* monoclinic ZrO2 in P21/c, Ir on Zr's site, charge +1, spin 1, about C1 symmetry, nucleus: O with 1 Ir at 1.98 Å and 3 Zr at 2.22 to 2.39 Å, 1.98 Å from the atom with the most spin: HSE (remark: the ground state is unsure) oxygen-17 hyperfine interaction tensor eigenvalue closest to zero 6.16 MHz, ¹⁷O A-tensor eigenvalue of intermediate magnitude -9.12 MHz, ¹⁷O HFC principal value A<sub>ii</sub> (greatest in magnitude) -17.7 MHz, core contribution to the ¹⁷O Fermi contact term 8.78 MHz
* zircon-type HfO<sub>4</sub>Si, Si on the Hf site complexed with Ti substituting for Hf (SiHf–TiHf), charge 0, atom: Si with 5 O at 1.72 to 1.91 Å and 1 Si at 2.55 Å, part of the defect: r²SCAN Si Bader charge q (ground state) 3.19 e, Bader charge difference Δq of Si (defective minus pristine crystal) 0.00 e
* wurtzite AlN with Sr on 25% of the cation sites and Sn on 25% of the cation sites, stress-free, one quasi-random Al24Sr12Sn12N48 cell: HSE static dielectric tensor component ε<sub>11</sub> = ε<sub>22</sub> at constant strain (3 ∥ c) 11.48, static dielectric tensor component ε<sub>33</sub> at fixed strain 13.67
* amorphous phase of In-Ga-Zn-O with 2:1:3 cation stoichiometry, In atom (bonded to 6 O; 3.96 Å from the defect) at an O vacancy (charge 0; the missing O was bonded to 2 In and 2 Zn; nearest metals In at 1.6 Å, Zn at 1.8 Å, In at 2.3 Å, Zn at 2.5 Å and Zn at 3.4 Å): r²SCAN (remark: such values missed their lab check, which had only other elements; a learned potential made the glass) ¹¹⁵In nuclear quadrupole coupling constant (C_Q) 143 MHz, electric-field-gradient (EFG) asymmetry η 0.31
* TaN in P-6m2, Ir on N's site, rich limits set by the pure elements or spontaneous vacancies, ignoring other compounds: PBEsol on r²SCAN geometries (remark: not checked against measurements) dissolution energy of Ir from bulk Ir (Ta-rich) 7.85 eV, dissolution energy of Ir from bulk Ir (N-rich) 10.52 eV
* orthorhombic IrSi in Pnma, #62, Co substituting for Si (CoSi): PBEsol on r²SCAN geometries (remark: not checked against measurements) solution energy of Co relative to bulk Co and bulk Si 3.13 eV
* orthorhombic CN<sub>4</sub>Si<sub>2</sub> in Aea2, #41, Pb substituting for C (PbC), with chemical potentials relative to the elements of 0 eV for Pb and 0 eV for C: r²SCAN with HSE06 band edges (remark: a lower state may be missing; the host itself is unstable; the chemical potentials are unsure; not converged with the cell's size; an unsure finite-size correction; not checked against measurements) formation energy at the VBM for charge state -4 22.78 eV
* amorphous In-Ga-Zn oxide (In:Ga:Zn = 1:1:2), O atom (bonded to 2 In and 2 Zn; 3.05 Å from the defect) at an O vacancy holding two H (charge +2; as one H on metal and a hydroxyl; the missing O was bonded to 1 In, 1 Ga and 2 Zn; nearest metals Zn at 2.0 Å, Zn at 2.0 Å, In at 2.2 Å, Ga at 2.4 Å and Zn at 3.4 Å): r²SCAN (remark: not checked against measurements; a learned potential made the glass; without the cell's charged background, about 0.2 eV higher per unit of positive charge; with the core hole its sign may differ) initial-state O 1s core-level binding energy shift relative to the O average in the defect-free film 0.27 eV, O 1s BE shift (initial state only, same atom, defective minus pristine) 0.14 eV
* added Co atom in a-SiCN:H (H content 21 at.%), charge -1, Fermi level at mid-gap, mean over cells' lowest sites: r²SCAN (remark: not checked against measurements; the glass is a bond-switching model; the guest binds to a flaw of the glass in some cells; the glass settled further in some cells) incorporation energy with respect to bulk Co 0.99 eV, E<sub>sol</sub> vs. isolated Co atom -3.63 eV
* hexagonal N<sub>6</sub>Ta<sub>5</sub> in P6<sub>3</sub>/mcm, #193, In substituting for Ta (InTa), the lowest of the inequivalent sites: PBEsol on r²SCAN geometries (remark: not checked against measurements) solution energy of In relative to bulk In and bulk Ta 3.64 eV
* reaction Rh(cod)(Cp)* → Rh(cod)* + (Cp)* on Rh(111) precovered with 7.6 O per nm², 1.57 nm² cell, cod: 1,5-cyclooctadiene: RPBE//rev-vdW-DF2 (remark: the layer has a lower arrangement that the search missed; the search may have missed a lower arrangement of the layer; the path may rise further; any barrier to entering the layer is left out; only an estimate, as no saddle converged) transition-state energy relative to the gas-phase reactant 1.10 eV
* wurtzite GaN in P63mc, As on N's site next to Be on Ga's site, charge +1: r²SCAN (remark: such values missed their lab check) initial-state N 1s core-level binding energy shift relative to the pristine crystal for an atom 1.7 Å from the defect center 1.45 eV, initial-state N 1s core-level shift (CLS) in binding energy vs. pristine bulk, mean over 2 atoms 2.2 Å from the defect centre 0.04 eV, initial-state N 1s core-level binding energy shift relative to the pristine crystal for an atom 3.2 Å from the defect center 0.09 eV, initial-state N 1s core-level binding energy shift relative to the pristine crystal for an atom 3.6 Å from the defect center 0.15 eV, initial-state N 1s ΔBE referenced to the defect-free host (1 atom, distance to defect center 4.2 Å, algebraic minimum over 2 nonequivalent sites at that distance) 0.25 eV, N 1s BE(defective) − BE(pristine), initial state only, 2-atom mean for the higher-valued of 2 kinds of site at 4.2 Å from the defect centre 0.55 eV
* aqueous oxidation of the Si-H bond of Si-H on the dimer of a nine-atom cage cut from Si(100) and capped with H (a cluster model of silicon) by peracetic acid with HF, 3 further explicit waters, etchant at 1 mol/L, its parts already together, one-step oxidation: ωB97M-V/SMD//B3LYP-D4 (remark: this method missed its lab check) largest free energy barrier at 25 °C measured from the reactants or any preceding minimum 133.4 kJ/mol, log10 of the Eyring rate constant per bond (s⁻¹) at 25 °C and 1 M preassociated etchant -10.6
* amorphous phase of In-Ga-Zn-O with 1:2:1 cation stoichiometry, O atom (bonded to 1 In, 2 Ga and 1 Zn; 3.79 Å from the defect) at interstitial H (charge -1; as a hydroxyl; nearest metals Ga at 2.2 Å, Zn at 2.4 Å, Zn at 2.5 Å, Ga at 2.5 Å and Zn at 2.6 Å): LAK on r²SCAN geometries (remark: such values missed their lab check; a learned potential made the glass; metals trap two of the electrons, and in HSE06 such forms are almost never as stable as charge +1; includes a lasting rearrangement of the glass) C_Q(¹⁷O) 2.82 MHz
* amorphous In-Ga oxide (In:Ga = 3:1), O atom (neighbours Ga at 2.02 Å (which has 5 O), In at 2.19 Å (5 O), In at 2.30 Å (6 O), In at 2.37 Å (6 O)), defect-free, quenched sample 6, 1 eV broadening, energy scale calibrated to ZnO's measured peak: r²SCAN with a full core hole (remark: not checked against measurements; a learned potential made the glass) peak absorption cross section at the oxygen K edge (1st peak out of 4) 1.16 Mb, σ<sub>abs</sub> at O K-edge peak 2 of 4 0.69 Mb, absolute height of the 3rd of 4 oxygen K-edge absorption peaks 0.52 Mb, σ<sub>peak</sub> (O K-edge, peak 4 of 4) 0.46 Mb
* Al2O3 on GaN(0001), O atom (bonded to 2 Al at 1.80 to 1.87 Å and 1 Ga at 1.84 Å; 2.9 Å from the defect's centre; 0.7 Å into the amorphous Al2O3 from the interface at the Ga face (0001) of GaN) at an O vacancy with added 2 H (charge 0; 0.7 Å into the amorphous Al2O3 from the interface at the Ga face (0001) of GaN) in a stack: HSE (remark: one small model of the interface; the glass has partly ordered) net charge on O from ground-state IAO population analysis -0.83 e
* ZrN(100) slab, initially bare, with Br surface coverage of 7.2 atoms per square nanometre, 0.84 nm² cell: rev-vdW-DF2//r²SCAN+rVV10 work function Φ 5.56 eV, change in surface work function compared with the surface before modification 2.84 eV
* Be_i in amorphous Ta<sub>40</sub>W<sub>35</sub>Si<sub>25</sub>, relaxed from the largest voids, mean over sites: r²SCAN (remark: a learned potential made the glass) Be magnetic moment at the saddle point of the easiest hop 0 Bohr magnetons, distance from Be to its nearest atom at the easiest hop's saddle 2.19 angstrom
* MoF<sub>6</sub> adsorbate on a tetragonal MoSi<sub>2</sub>(112) slab with Si termination and a pre-existing F adlayer of 14.5 atoms nm⁻², 1.24 nm² cell: rev-vdW-DF2 (remark: the surface itself rearranges; the layer rearranges into a lower form than its reference; it may split as it lands; the layer has a lower arrangement that the search missed; may include a further rebuilding of the surface) shortest F-Si distance (adsorbate F, surface Si) 1.76 angstrom, longest Mo-F bond length in the adsorbate 2.21 angstrom
* Ti5Si3 in P63/mcm, Bi on Ti's site, the lowest of the inequivalent sites: r²SCAN (remark: not checked against measurements) solution energy of Bi relative to bulk Bi and bulk Ti 3.65 eV
* cubic Y2O3 in Ia-3, Ge on Y's site, charge 0, spin 1/2, on the Y site with 6 O at a mean 2.28 Å, about C3 symmetry, nucleus: Ge with 3 O at 1.89 Å, part of the defect and with the most spin: PBEsol on HSE06 geometries (remark: this charge is never the stable one) e²qQ/h of ⁷³Ge -2.04 MHz, spin-up minus spin-down electron count in the atom's Voronoi cell 0.413 electrons
* a-HfO<sub>2</sub> on monolayer MoS<sub>2</sub>, O atom (bonded to 3 Hf at 2.07 to 2.24 Å; 0.0 Å from the defect's centre; 1.5 Å into the amorphous HfO2 from the interface) at an O dangling bond (backed by three Hf) (charge -1; 1.5 Å into the amorphous HfO2 from the interface) in a stack: r²SCAN ΔSCF on HSE06+D3(BJ) geometries (remark: atoms' shifts narrowly missed their lab check; one small model of the interface) O 1s BE shift (reference: mean peak position inside the amorphous HfO<sub>2</sub>, defect absent) -1.23 eV
* interfacial Zr in the Mo(110)/Ta-TaN(0001) coincidence interface (Ta-terminated TaN, WC structure type), most stable site, one solute atom per 1.05 nm², matched at 15:14 surface cells, rotated by 0.4°, TaN strained by 1.4% and -0.7%: r²SCAN (remark: an idealized interface, with no sites tried inside the TaN) shortest Zr-Mo distance from the solute 2.72 angstrom, net Bader charge of the Zr solute 1.20 e, Hirshfeld spin moment of the Zr solute 0.00 Bohr magnetons, V<sub>Voronoi</sub> of the Zr solute 16.4 Å3
* zinc-blende InP in F-43m, In on P's site, charge +2, spin 1, about C3v symmetry, nucleus: P with 4 In at 2.52 to 2.57 Å, 4.3 Å from the atom with the most spin, mean of 6 alike: HSE (remark: the ground state is unsure) spin-up minus spin-down electron count in the atom's Voronoi cell 0.060 electrons, s-orbital spin population in the atom's PAW sphere 0.003 electrons, l = 1 component of the spin population in the atom's PAW sphere 0.032 electrons, d-projected spin magnetization within the atom's PAW sphere 0.001 electrons